DFT-HSE06 gives Ca2CeO4 (Pbam) a theoretical minimum direct band gap of 4.28 eV, a theoretical band gap including spin-orbit coupling of 4.10 eV, a ρ_calc of 4.67 g/cc and an energy relative to the most stable decomposition products of 27 meV atom⁻¹.